At the r2SCAN+rVV10 level, triclinic TlTc₂O₈ (P-1) shows an incompressibility of 16 GPa.
At the r2SCAN+U level, GaIrV2O8 (C2/m) shows a magnetization M of 0.00 μ_B/atom.
At the r2SCAN+rVV10 level, a (10-17) slab of rhombohedral NaTaN₂ (R-3m) shows a γ_surf of 1.27 J/m2.
According to r2SCAN+U, at the ground state's structure, orthorhombic RbSrCl₃ (Pnma) has an estimated depth of the Eu²⁺ 5d level below the conduction band minimum of 0.74 eV.
According to r2SCAN+rVV10, monoclinic LaAuI₂ (C2/m) has a formation energy per atom of -1.26 eV atom⁻¹.
At the HSE06 level, tetragonal Sr₂GaRuO₆ (I4/m) shows a calculated minimum direct band gap of 2.52 eV.
According to a calculation of effective masses (r2SCAN on HSE06's structure, without spin-orbit coupling), 8H-silicon carbide (P6₃mc) has an energy separation to the next band at the valence band maximum of 0.00 eV.
At the r2SCAN level, cubic Sr₄Pb₄FeAl₃V₄O₂₄ (P-43m) shows a maximum on-site magnetic moment of 3.83 Bohr magnetons, a Js of 0.00 T and an energy gain of the FM state over the most stable alternative spin configuration of -44 meV per magnetic atom.
According to HSEsol, olivine-type CaYGaO4 (Pnma) has a magnetization M of 0.00 μ_B/atom.
At the RPBE level, a (0001) slab of 1T-rhodium ditelluride (P-3m1) shows a RPBE-calculated hydrogen adsorption energy ΔE_H* of 0.55 eV, a CH₃ adsorption energy (RPBE) of 1.08 eV and a RPBE adsorption energy of H relative to that of CH₃ of -0.52 eV.
At the HSE06 level, monoclinic Rb₂CaHgF₆ (P2₁/m) shows a calculated band gap of 4.39 eV.
In experiments on V2O3 (R-3c), the formation enthalpy is -296 kcal/mol (298 K). At the r2SCANh level, corundum-type vanadium trioxide shows a formation energy per atom of -2.84 eV atom⁻¹.
According to HSE06+D3, monoclinic Li₂Ca₅(CO₃)₆·2H₂O (Pc) has a cell volume per atom of 10.9 Å³ per atom.
At the HSE06 level, monoclinic Cs₂Ag₃Cu₃Ge₈Si₆S₂₄ (P2) shows a calculated minimum direct band gap of 3.07 eV and a calculated band gap with SOC of 3.06 eV.
At the r2SCAN+rVV10 level, ilmenite-type zinc metagermanate (R-3) shows an energy of the next band above the CBM at the same k-point, relative to the CBM of 3.75 eV, a closest approach in energy of the top valence band to the next lower band around the VBM of 0.00 eV, a mh* along the lightest direction of 1.76 m₀, a largest principal effective mass of holes of 4.51 m₀, an abs(Ev↑ − Ev↓) of 0.00 eV and an energy separation to the next band at the valence band maximum of 0.35 eV.
According to r2SCAN, rhombohedral La₂Ir (R-3m) has a magnetization M of 0.14 μ_B/atom.
At the r2SCAN+rVV10 level, AlZr3Ge2Te3 (Pmmn) shows an elastic shear modulus of 65 GPa and a Young's modulus of elasticity of 158 GPa.
At the r2SCAN+rVV10 level, cubic Th₂CAs (Fd-3m) shows an incompressibility of 129 GPa.
According to r2SCAN, tetragonal Sc₂HfN₃ (I4/mmm) has a density ρ of 7.54 g/cm3, an energy above the convex hull of competing phases of 7 meV/atom, a cohesive energy of the solid of 6.95 eV atom⁻¹ and a D(EF) of 0.17 per eV per atom.
According to r2SCAN, a neutral O vacancy in Ba2TiGe2O8 (P4bm) (O-rich) has a defect formation enthalpy ΔHf of 3.24 eV.
At the r2SCAN level, CoTi2Te4 (P2/c) shows a maximum on-site magnetic moment of 1.84 Bohr magnetons, a Js of 0.07 T, an unsigned degree of spin polarisation at EF of 87 % and an energy gain of the FM state over the most stable alternative spin configuration of -11 meV per magnetic atom.
According to band alignment in G0W0 (on r2SCAN's bands), a (001) slab of monoclinic HgCd₂O₂(OH)Cl (C2/m) has a quasiparticle ionisation energy (IE) from G_0W_0 of 9.30 eV and an E_vac − E_CBM (G0W0, most stable face) of 6.23 eV.
At the HSE06 with spin-orbit coupling where it matters, averaged at 300 K, over all directions level, In4SeS5 (Pmmn) shows a HSE06 mean hole effective mass mh* of 0.89 m₀.
According to r2SCAN with the RPA's correction, a neutral vacant platinum site in L12 Pt₃Sn (Pm-3m) has a V_Pt formation energy (RPA-corrected) of 0.97 eV.
At the HSE06 with spin-orbit coupling level, hexagonal aluminum monotelluride (P6₃/mmc) shows a difference between the direct and fundamental band gaps (HSE06+SOC) of 1.01 eV and a HSE06 energy gap without minus with spin-orbit interaction of 0.09 eV.
At the PBE0 level, cubic LiAlC (F-43m) shows a formation energy per atom of -0.18 eV atom⁻¹.
According to r2SCAN, trigonal Mg₆₃Zn₈SiN₄₈ (P3) has a density ρ of 3.08 g/cm3, an energy above the convex hull of competing phases of 77 meV/atom and a cohesive energy of the solid of 3.73 eV atom⁻¹.
According to r2SCAN, triclinic LiCaAlN₂ (P-1) has a formation energy per atom of -1.21 eV atom⁻¹.
According to r2SCAN, orthorhombic Ta₅B₂C₄ (Immm) has a density ρ of 14.09 g/cm3, an energy above the convex hull of competing phases of 395 meV/atom, a cohesive energy of the solid of 7.83 eV atom⁻¹ and a D(EF) of 0.27 per eV per atom.
At the r2SCAN level, monoclinic Nb₂Mo₂O₁₁ (P2₁/c) shows an incompressibility of 131 GPa.
According to HSE06, monoclinic KTaWO₆ (Cc) has a formation energy per atom of -2.47 eV atom⁻¹.
At the r2SCAN level, LiNbO2 (P63/mmc) shows a density ρ of 5.63 g/cm3, an energy above the convex hull of competing phases of 57 meV/atom and a cohesive energy of the solid of 5.97 eV atom⁻¹.